Computed values

Ca and Zr co-doped wurtzite Al0.75Sc0.25N (4.17% and 4.17% of cation sites, respectively), fully relaxed, single Al32Sc12Zr2Ca2N48 SQS; DFT (PBEsol) (remark: the same calculation in HSE06 missed its lab check); theoretical bandgap energy (counting any defect levels) 2.87 eV
ZrO2, polar orthorhombic Pca21 structure, O sublattice 1.56% vacant with no charge compensation, Zr32O63 cell, film with (111) orientation at +2% equibiaxial strain; r2SCAN meta-GGA (remark: not checked against measurements); theoretical bandgap energy (counting any defect levels) 1.56 eV
4-layer stack of InSe in AbbA BccB CaaC AccA stacking, stacking written from the bottom layer up, anion sites capitalized; HSE06 on r²SCAN+rVV10 geometries (remark: not checked against measurements); theoretical bandgap energy 1.51 eV
180° wall with an (100) wall plane in the polar o-phase (Pca2_1) of HfO2, biaxially strained by -2% across the polar direction, tetragonal pattern kept, polar layers in register; r²SCAN+rVV10 (remark: not checked against measurements); theoretical bandgap energy (of a single domain, on the supercell's k-mesh) 4.97 eV; theoretical bandgap energy (with the walls, on the supercell's k-mesh) 4.78 eV; valence-band edge shift with respect to the single domain 0.06 eV; ΔE_c relative to a single domain -0.13 eV
Ga-doped layered hexagonal Al0.75Sc0.25N (16.7% of cation sites, layers held flat), film constrained in plane to the (0001) net of the wurtzite phase, equibiaxial strain +3%, alloy modeled by one Al28Sc12Ga8N48 SQS; HSE06 on r²SCAN+rVV10 geometries (remark: this method missed its lab check); theoretical bandgap energy (counting any defect levels) 3.05 eV
polar orthorhombic (Pca21) HfO2 with Zr on 25% of the cation sites, with the dopants filling adjacent cation planes in turn, normal to the polar phase's b axis, stress-free, Hf24Zr8O64 cell, uniform polarization reversal with the polar and spacer layers swapping roles; HSE06 on r²SCAN+rVV10 geometries (remark: another path to the same state is lower); theoretical bandgap energy (at the transition state) 6.50 eV
(In, Ta) co-doped TiO2 in the α-PbO2 structure (4 In and 4 Ta on Ti sites per 8 f.u.), lowest-energy configuration found, relaxed to zero stress, space group P2/c; HSE06 on r²SCAN+rVV10 geometries (remark: not checked against measurements; the α-PbO2-type cell's phonons weren't tested); theoretical bandgap energy 5.46 eV
polar orthorhombic (Pca21) Hf0.5Zr0.5O2 with Ga on 6.25% of the cation sites and compensating vacancies on 1.56% of the O sites, (001) film, ε_xx = ε_yy = +2%, single SQS cell (Hf15Zr15Ga2O63); DFT-LDA (remark: not checked against measurements); theoretical bandgap energy (counting any defect levels) 3.46 eV
tetragonal (P42/nmc) HfO2 doped with 6.25 at.% Ti (cation basis), film constrained in plane to the (111) net of the polar phase, biaxially strained by +1%, own lowest-energy orientation, alloy modeled by one Hf30Ti2O64 SQS; HSE06 on r²SCAN+rVV10 geometries (remark: not checked against measurements; the tetragonal cell is distorted, and is tetragonal only on average); theoretical bandgap energy (counting any defect levels) 5.10 eV
orthorhombic Pca2_1 HfO2 with La and Sc on 3.12% and 3.12% of the cation sites and compensating V_O on 1.56% of the O sites, fully relaxed, one Hf30LaScO63 SQS, uniform switching through the tetragonal P4_2/nmc structure; HSE06 on r²SCAN+rVV10 geometries (remark: the tetragonal structure is distorted); theoretical bandgap energy (at the transition state) 5.65 eV
m-HfO2 (space group P21/c) with uncompensated oxygen vacancies at 1.56% of oxygen sites, epitaxially constrained to the polar phase's +2% biaxially strained (111) plane, in its own most stable orientation, Hf32O63 cell; DFT (PBEsol) (remark: not checked against measurements); theoretical bandgap energy (counting any defect levels) 1.67 eV
polar orthorhombic Hf0.5Zr0.5O2 (space group Pca2_1) with 12.5% of the cations replaced by Al and 12.5% by Ta, fully relaxed, one Hf12Zr12Al4Ta4O64 SQS, lowest unconstrained polarization switching pathway found for 32 f.u.; HSE06 on r²SCAN+rVV10 geometries (remark: the saddle is unconfirmed); theoretical bandgap energy (at the transition state) 5.47 eV
polar orthorhombic (Pca21) HfO2 with Mn on 3.12% of the cation sites and compensating vacancies on 1.56% of the O sites, fully relaxed, one Hf31MnO63 SQS, uniform switching through the tetragonal P4_2/nmc structure; HSE06 on r²SCAN+rVV10 geometries; theoretical bandgap energy (at the transition state) 4.17 eV
wz-ZnO, -1% biaxial strain in the (0001) plane of the film; DFT-LDA (remark: the same calculation in HSE06 missed its lab check); theoretical bandgap energy 0.80 eV
charge-compensated Mg-doped tetragonal Hf0.5Zr0.5O2 (P42/nmc) with Mg on 3.12% of cation sites and vacancies on 1.56% of O sites, film constrained in plane to the (001) net of the polar phase, biaxially strained by -2%, own lowest-energy orientation, alloy modeled by one Zr16Hf15MgO63 SQS; DFT-LDA (remark: not checked against measurements); theoretical bandgap energy (counting any defect levels) 3.97 eV
Ce-substituted Pca2₁ Hf0.5Zr0.5O2, 6.25% of cation sites, (111) film, +2% biaxial strain, Hf15Zr15Ce2O64 SQS cell, homogeneous polarization switching with polar and spacer layers interchanged; HSE06 on r²SCAN+rVV10 geometries (remark: another path to the same state is lower); theoretical bandgap energy (at the transition state) 4.10 eV
Hf0.5Zr0.5O2, o-phase, Pbca, antipolar, fully relaxed, single Hf16Zr16O64 SQS; DFT (PBEsol); theoretical bandgap energy 3.97 eV
Be-doped layered hexagonal ZnO (33.3% of cation sites, layers held flat), fully relaxed, single Zn32Be16O48 SQS; DFT (PBEsol) (remark: the same calculation in HSE06 missed its lab check); theoretical bandgap energy (counting any defect levels) 1.86 eV
Sn-substituted Hf0.5Zr0.5O2 (monoclinic, P21/c) with a Sn cation fraction of 37.5%, fully relaxed, single Sn12Hf10Zr10O64 SQS; HSE06 on r²SCAN+rVV10 geometries (remark: not checked against measurements; the monoclinic phase is strongly distorted); theoretical bandgap energy (counting any defect levels) 4.89 eV
antipolar orthorhombic (Pbca) ZrO2 with Si on 6.25% of the cation sites, clamped to the polar phase's (111) plane at -1% biaxial strain, in its own lowest orientation, one quasi-random Zr30Si2O64 cell; DFT-LDA (remark: not checked against measurements); theoretical bandgap energy (counting any defect levels) 3.47 eV
tetragonal (P42/nmc) Hf0.5Zr0.5O2 with Sr on 6.25% of the cation sites and compensating vacancies on 3.12% of the O sites, clamped to the polar phase's (111) plane at 0% biaxial strain, in its own lowest orientation, one quasi-random Hf15Zr15Sr2O62 cell; r²SCAN+rVV10 (remark: not checked against measurements; the tetragonal cell is distorted, and is tetragonal only on average); theoretical bandgap energy (counting any defect levels) 4.45 eV
anatase cell of 8 TiO2 units in which antimony replaces 2 of the titanium atoms and nitrogen replaces 2 of the oxygen atoms, lowest-energy ordering found, stress-free Pmm2 structure; DD-PBE0 on r²SCAN+rVV10 geometries (remark: not checked against measurements); theoretical bandgap energy 2.75 eV
layered hexagonal (held flat) AlN with In on 16.7% of the cation sites, clamped to the wurtzite phase's (0001) plane at +1% biaxial strain, one quasi-random Al40In8N48 cell; HSE06 on r²SCAN+rVV10 geometries (remark: this method missed its lab check); theoretical bandgap energy (counting any defect levels) 3.61 eV
the 180° domain wall on (31-40) in wurtzite MgTe, an IDB* with a kink every 3½ cells, whose step moves those kinks; HSE06 on r²SCAN+rVV10 geometries (remark: not checked against measurements; small changes of the gap are unreliable); theoretical bandgap energy (of a single domain, on the supercell's k-mesh) 3.32 eV; theoretical bandgap energy (with the walls, on the supercell's k-mesh) 3.27 eV; valence-band edge shift with respect to the single domain 0.06 eV; ΔE_c relative to a single domain 0.02 eV
Sr-doped rock-salt MgO (4 Sr replacing Mg in 16 formula units), one special quasirandom structure, stress-free, space group P1; DD-PBE0 on r²SCAN+rVV10 geometries (remark: not checked against measurements); theoretical bandgap energy 5.91 eV
monoclinic (P21/c) ZrO2 with Al on 6.25% of the cation sites and compensating vacancies on 1.56% of the O sites, clamped to the polar phase's (111) plane at +2% biaxial strain, in its own lowest orientation, one quasi-random Zr30Al2O63 cell; HSE06 on r²SCAN+rVV10 geometries (remark: not checked against measurements); theoretical bandgap energy (counting any defect levels) 5.31 eV
monoclinic (P21/c) ZrO2 where Gd and Ce occupy 12.5% and 6.25% of the cation sites and compensating vacancies occupy 3.12% of the O sites, fully relaxed, single Zr26Gd4Ce2O62 SQS; HSE06 on r²SCAN+rVV10 geometries (remark: not checked against measurements; 4f levels left out); theoretical bandgap energy (counting any defect levels) 3.77 eV
Sn-substituted HfO2 (monoclinic, P21/c) with a Sn cation fraction of 25%, fully relaxed, single Hf24Sn8O64 SQS; r²SCAN+rVV10 (remark: not checked against measurements); theoretical bandgap energy (counting any defect levels) 3.88 eV
a 4-layer stack of MoS2 in AbA CaC AcA CbC stacking, sites lettered from the bottom, anions in capitals; HSE06 on r²SCAN+rVV10 geometries (remark: not checked against measurements); theoretical bandgap energy 1.56 eV
polar orthorhombic (Pca21) ZrO2 with Ca on 9.38% of the cation sites and compensating vacancies on 4.69% of the O sites, zero stress, single Zr29Ca3O61 SQS, homogeneous polarization switching via Pbcm, O ions crossing the cation planes; HSE06 on r²SCAN+rVV10 geometries (remark: the polar phase is strongly distorted; includes an atom's hop to another site); theoretical bandgap energy (at the transition state) 4.94 eV
Mg and Ge co-doped wurtzite AlN (16.7% and 16.7% of cation sites, respectively), fully relaxed, single Al32Mg8Ge8N48 SQS; HSE06 hybrid DFT (remark: this method missed its lab check); theoretical bandgap energy (counting any defect levels) 3.57 eV
wurtzite Zn0.67Mg0.33O with Ca on 8.33% of the cation sites, stress-free, one quasi-random Zn28Mg16Ca4O48 cell; DFT (PBEsol) (remark: the same calculation in HSE06 missed its lab check); theoretical bandgap energy (counting any defect levels) 1.67 eV